Calculated properties

[PBEsol + Boltzmann transport with a constant mean free path] skutterudite BaRu4Sb12, r2SCAN structure (remark: the same calculation in r2SCAN missed its lab check; the mean Hall coefficient's sign depends on the scattering that is assumed): low-field ordinary Hall constant at 295 K (positive if hole-like) = 8.52 ×10⁻¹⁰ m³/C
[r²SCAN+rVV10] 180° DW on (31-40) in wurtzite-type LiI, an IDB* with a kink every 3½ cells, whose step moves those kinks, at -3% biaxial strain across the polar axis (remark: not checked against measurements; small changes of the gap are unreliable): calculated electronic band gap (of a single domain, on the supercell's k-mesh) = 5.00 eV, calculated electronic band gap (with the walls, on the supercell's k-mesh) = 5.00 eV, VBM shift relative to a single domain = 0.01 eV, ΔE_CBM (vs. single domain) = 0.01 eV
[HSE06] Si3N4 on the polar faces of Al0.25Ga0.75N, N atom (bonded to 1 Si at 1.84 Å, 1 Al at 1.91 Å and 2 Ga at 1.98 to 2.06 Å; 5.1 Å from the defect's centre; 0.7 Å into the Al0.25Ga0.75N from the interface at the N face (000-1) of Al0.25Ga0.75N) at an N vacancy (charge +3; 1.8 Å into the amorphous Si3N4 from the interface at the N face (000-1) of Al0.25Ga0.75N) in a stack (remark: one small model of the interface): q_N (IAO, ground state) = -0.94 e
[RPBE + defect scattering theory] Mo3Al in Pm-3n, no. 223, ruthenium incorporated on the aluminum sublattice (RuAl) (remark: not checked against measurements): specific residual resistivity (dilute limit) = 60.6 μΩ cm per at.%
[r²SCAN+SOC] orthorhombic Cu2GeSe3 in Imm2, no. 44, r2SCAN structure, axes a < c < b (remark: it has a gap, or nearly one, in some functional, so may be no metal): resistivity–mean free path product for transport along a, constant-λ approximation = 73.6 ×10⁻¹⁶ Ω m², (ρ₀λ)_b, constant mean free path = 279 ×10⁻¹⁶ Ω m², resistivity–mean free path product for transport along c, constant-λ approximation = 152 ×10⁻¹⁶ Ω m², ρ·λ (constant-MFP model, with ρ taken as 3/Tr σ) = 126 ×10⁻¹⁶ Ω m²
[scalar-relativistic LDA] lithium–niobium neutral-atom pair in isolation, lowest electronic state found, relative to the separate atoms (remark: not checked against measurements): interaction potential at an internuclear distance of 0.1 Å = 8463.4 eV, interaction potential at an internuclear distance of 0.125 Å = 5847.3 eV, interaction potential at an internuclear distance of 0.15 Å = 4229.3 eV, interaction potential at an internuclear distance of 0.2 Å = 2457.9 eV, interaction potential at an internuclear distance of 0.25 Å = 1590.3 eV, interaction potential at an internuclear distance of 0.3 Å = 1097.6 eV
[DD-r²SCAN] zircon-type HfSiO4, phosphorus incorporated on the silicon sublattice (PSi), net spin 0 μB at charge +1 and 1 μB at charge 0 (remark: one charge is never the lowest (negative U); the carrier changes its orbital on the way; from an extrapolated curve; such barriers missed their lab check, and real ones can be far lower): classical electron-capture energy barrier from the crossing of the configuration-coordinate curves, initial charge +1 = 0.39 eV, Marcus-theory energy barrier to electron capture, initial charge +1 = 0.37 eV, Marcus hole-capture barrier, q = 0 = 1.36 eV
[HSE06 on r²SCAN geometries] non-crystalline In–Ga–Zn oxide with [In]:[Ga]:[Zn] = 2:1:2, In atom (neighbours O at 2.08, 2.13, 2.14, 2.14 and 2.16 Å; nearest metal Ga at 3.12 Å; 4.3 Å from the defect) at an O vacancy (charge +1; the missing O was bonded to 1 In and 2 Ga; nearest metals Ga at 1.6 Å, Ga at 2.0 Å, In at 2.5 Å, Zn at 3.4 Å and Zn at 3.5 Å) (remark: a learned potential made the glass; the structure isn't a minimum in HSE06; it may ionize in a larger cell; this form is never the stable one in HSE06): integrated s spin density within the atom's PAW sphere = 0.003 electrons, p-orbital spin population in the atom's PAW sphere = 0.001 electrons, d-projected spin population within the atomic PAW sphere = 0.000 electrons
[r²SCAN+rVV10] HfO2:Te (6.25 cat%) in the monoclinic P21/c phase, stress-free, one quasi-random Hf30Te2O64 cell: ECN(Te) = 4.1, average length of bonds to Te = 2.028 Å, ECN(Hf) = 6.8, average length of bonds to Hf = 2.129 Å, ECN(O) = 3.4, average length of bonds to O = 2.127 Å
[LAK on r²SCAN geometries] amorphous In-Ga-Zn oxide (In:Ga:Zn = 4:1:1), In atom (with a share of the trapped electrons; neighbours O at 2.10, 2.22, 2.28 and 2.31 Å; nearest metal Ga at 2.90 Å; 1.8 Å from the defect) at an O vacancy (charge 0; the missing O was bonded to 3 In and 1 Ga; nearest metals Ga at 1.5 Å, In at 1.8 Å, In at 2.3 Å, In at 2.8 Å and In at 3.8 Å) (remark: such values missed their lab check, which had only other elements; a learned potential made the glass): nuclear quadrupole interaction constant C_Q(¹¹⁵In) = -302 MHz, asymmetry parameter of the nuclear quadrupole interaction = 0.54
[r²SCAN+rVV10] a-Si3N4 surface bearing 4.3 NH2 groups and 4.3 NH groups per nm², reaction N-H* + HfCp(NMe2)3 → N-Hf(C5H5)(NMe2)2* + HNMe2 (HfCp(NMe2)3 = (cyclopentadienyl)tris(dimethylamido)hafnium) at a full inhibitor layer of CF3COOH (bound by CF3COOH + NH2* → C2O2F3* + NH3; 3.4 per nm²), 1.16 nm² cell (remark: not checked against measurements; its edge-sharing tetrahedra may be unusually reactive; one patch of a glass that a learned potential made; the slab has a lower form): E(separated products) − E(separated reactants) = 0.51 eV
[ωB97X-D3(BJ)] gaseous GeCl3(NH2)⁻, doublet, anion of: aminotrichlorogermane: stockholder (Hirshfeld) charge on Ge = 0.24 e, minimum Hirshfeld charge on a single Cl atom = -0.37 e, most positive Hirshfeld charge on a single Cl atom = -0.31 e, stockholder (Hirshfeld) charge on the amido ligand = -0.20 e, Hirshfeld atomic spin population of germanium = 0.48, lowest spin population on an individual chlorine atom from Hirshfeld analysis = 0.08
[r²SCAN-D4/SMD//B3LYP-D4] Si–N bond cleavage by aqueous HF2⁻ in the silicon nitride cluster model Si(NH2)2F-NH2, 3 further explicit waters, etchant at 1 mol/L, associative path (remark: this method missed its lab check): Gibbs energy change ΔG for forming the prereaction complex from the separated reactants at 25 °C = 20.7 kJ/mol, ΔG‡(TS1) vs. separated reactants (Si–F formation, 25 °C) = 31.2 kJ/mol, free energy of intermediate 1 (adduct) at 25 °C with respect to the separated reactants = -39.5 kJ/mol, Gibbs free energy of the second intermediate (adduct) relative to the separated reactants at 25 °C = -40.1 kJ/mol, ΔG_TS2 relative to the free reactants (Si-N breaking, T = 25 °C) = -15.0 kJ/mol, Gibbs free energy change from the separated reactants to the product complex at 25 °C = -78.6 kJ/mol
[r2SCAN] non-crystalline In–Ga–Zn oxide with [In]:[Ga]:[Zn] = 5:1:6, O atom (bonded to 3 In; 3.54 Å from the defect) at an O vacancy holding one H (charge +1; as H on metal; the missing O was bonded to 4 In; nearest metals In at 1.9 Å, In at 2.3 Å, In at 2.3 Å, In at 2.4 Å and In at 3.8 Å) (remark: not checked against measurements; a learned potential made the glass; without the cell's charged background, about 0.2 eV higher per unit of positive charge; with the core hole its sign may differ): initial-state chemical shift of the O 1s binding energy from its mean in the defect-free film = -0.27 eV, initial-state contribution to the O 1s binding energy shift, referenced to the same atom with no defect present = 0.09 eV
[ωB97M-V//r²SCAN+rVV10] ZrCp(NMe2)3 adsorbed on amorphous InGaZnO4 with 6.9 OH per nm², coverage 0.86 per nm², intact (remark: not checked against measurements; one small patch, and a learned potential made the glass; the surface is metastable, as it has a lower form; at best metastable, as a reacted form is lower in r2SCAN+rVV10): electronic adsorption energy ΔE_ads, exothermic negative = -1.81 eV
[RPBE on rescaled rev-vdW-DF2 geometries] Al/Sc-terminated Al3Sc(111) with one outermost Al atom replaced by S (remark: the same calculation in rev-vdW-DF2 missed its lab check on pure metals; metastable, as the impurity lies lower away from the site): energy to replace one aluminum atom with sulfur, using gaseous H2S minus H2 as the source and solid aluminum as the sink = -0.61 eV, energy of segregation from the corresponding site 4.9 Å deep to this site (negative if favorable) = -1.26 eV
[r2SCAN] Cu in Fm-3m, no. 225, brittle cleavage on a (111) plane containing an interstitial helium layer, 4.52 He per nm² or 1 per 4 primitive cells of the plane, neutral cell, cut between atomic planes 2.06 Å apart, with He in the crystal before cleaving (remark: the guests' form in the crystal is probably only metastable): partial charge on helium from Bader analysis = -0.10 e, nearest He–Cu separation = 1.71 Å, expansion perpendicular to the sheet = 0.48 Å
[HSE06] BaNi2Al9 in P6/mmm, no. 191, r2SCAN structure: v_F (Fermi-surface average) = 7.18 ×10⁵ m/s
[a collision-limit estimate on r²SCAN-D4//PBE0-D3(BJ)] gas-phase reaction SiH3(vinyl) → SiH3 + vinyl (remark: not checked against measurements): log10 of the upper limit to the high-pressure-limit rate constant (s⁻¹) at 200 °C = -22.1, log10 of the upper limit to the high-pressure-limit rate constant (s⁻¹) at 300 °C = -15.0, log10 of the upper limit to the high-pressure-limit rate constant (s⁻¹) at 400 °C = -10.1
[binary-encounter-Bethe (BEB) theory on Hartree-Fock orbitals with an ωB97M-V threshold] gaseous AsMe2(SMe), name: (methanethiolato)dimethylarsine (remark: not checked against measurements): total ionisation cross section σ_ion for 10 eV electrons = 0.520 Å², total ionisation cross section σ_ion for 12 eV electrons = 1.49 Å², total ionisation cross section σ_ion for 15 eV electrons = 3.37 Å², total ionisation cross section σ_ion for 20 eV electrons = 7.18 Å², total ionisation cross section σ_ion for 30 eV electrons = 12.4 Å², total ionisation cross section σ_ion for 50 eV electrons = 16.2 Å²
[RPBE ΔSCF on r²SCAN+rVV10 geometries] bare Ru(0001), O atom (bonded to C, and to Ru of the surface; one of 2 alike) of intact adsorbed RuCpEt(CO)2, coverage 0.99 per nm² (remark: not checked against measurements; at best metastable, as a reacted form is lower): core-level O 1s binding-energy shift (relative to O bonded to C in gaseous RuCpEt(CO)2, after adding the adsorbate-free surface's work function) = -2.89 eV
[LAK + Landauer transport] hcp Ru(0001) / Ti-terminated Mn5Si3-type Ti5Si3(10-10) junction, listed from the bottom up, matched at 17:3 surface cells, strained by up to 2.5%, each crystal's close-packed rows turned from the last one's by 13° (remark: the same calculation in r2SCAN missed its lab check on sharp joins of pure metals; an idealized interface): specific resistance = 2.77 fΩ m², mean electron reflectance for upward incidence from the lower Ru = 87.5 %, average reflection probability of electrons arriving from the overlying Ti5Si3 = 28.6 %, area-normalised Landauer conductance, G/A = 0.2096 ×10¹⁵ S/m²
[binary-encounter-Bethe (BEB) theory on Hartree-Fock orbitals with an ωB97M-V threshold] gaseous GeMe3(StBu), name: (tert-butanethiolato)trimethylgermane (remark: not checked against measurements): total ionisation cross section σ_ion for 10 eV electrons = 0.461 Å², total ionisation cross section σ_ion for 12 eV electrons = 1.34 Å², total ionisation cross section σ_ion for 15 eV electrons = 3.69 Å², total ionisation cross section σ_ion for 20 eV electrons = 9.74 Å², total ionisation cross section σ_ion for 30 eV electrons = 18.4 Å², total ionisation cross section σ_ion for 50 eV electrons = 25.2 Å²
[transition-state theory on r²SCAN+rVV10] BPSG with an atomic ratio B:P:Si = 3:2:14 (modeled as Si28B6P4O75), one H2O molecule, at one cell's bottleneck, in a ring of 6 Si, 3 B, 1 P and 10 O atoms, centred 1.98 Å from the nearest atom of the undisturbed glass, closest contact H to O 1.77 Å (remark: not checked against measurements; the glass is a bond-switching model; uncertain by an order of magnitude or more; a real film may be far more permeable): base-10 logarithm of the gas permeability of that cell in mol/(m·s·Pa) at 200 °C in the dilute limit = -17.0, base-10 logarithm of the gas permeability of that cell in mol/(m·s·Pa) at 400 °C in the dilute limit = -16.4, base-10 logarithm of the gas permeability of that cell in mol/(m·s·Pa) at 900 °C in the dilute limit = -15.8